Simulation summary

r2SCAN on r2SCAN+rVV10 geometries run on SiO2 with an amorphous structure, one NO molecule, at one supercell's bottleneck, ringed by 8 Si and 8 O atoms and centred 2.04 Å from the nearest atom of the empty host, with a closest N–O contact of 2.47 Å (remark: not checked against measurements; a learned potential made the glass; the search can miss sites where the gas takes an electron or reacts) finished: overall permeation barrier along the optimal minimum-energy path (MEP) through the glass, referenced to the isolated gas species = 0.84 eV, migration energy Em (deepest site to the peak of the lowest-barrier path across the glass) = 1.00 eV